Formula, Symmetry, Case, Functional, Remark, ΔEf [eV]
MnNi6Zn, "P-6m2, hexagonal", "neutral Mn-on-Ni antisite defect (site 1 of 2), 24-atom supercell, referenced to the pure elements", HSE06, doubtful: it includes the strain energy of another functional's geometry, 0.3
La8PtAs3Te4, "R-3m, rhombohedral", "neutral vacancy on the Te sublattice (site 2 of 2), 32-atom supercell, referenced to the pure elements", HSE06, doubtful: it includes the strain energy of another functional's geometry, 4.2
RbK2H2F, "I4/mmm, tetragonal", "neutral vacancy on the H sublattice, 30-atom supercell, referenced to the pure elements", PBEsol, -, 1.0
Ta4NbVN6, P-6, "neutral V-on-Ta antisite (site 1 of 3), 36-atom cell, from the pure elements", SG4, doubtful: it includes the strain energy of another functional's geometry, 0.5
ordered Cd0.4Zn0.6S0.4Se0.6, "Imm2, orthorhombic", "neutral S-on-Se antisite defect (next to 4 Zn), 30-atom supercell, referenced to the pure elements", SevenNet-0 (machine-learned potential), -, -0.1
HgZn4S5, I-4, "neutral Hg vacancy, 40-atom cell, from the pure elements", r²SCAN+D4, -, 3.2
Ga2Al2BAs5, R3m, "neutral Ga vacancy (site 2 of 2), 40-atom cell, from the pure elements", WC, doubtful: it includes the strain energy of another functional's geometry, 2.7
LaAg2Sn2, "I4/mmm, tetragonal", "neutral Sn-on-Ag antisite defect, 25-atom supercell, referenced to the pure elements", PBEsol, -, 1.1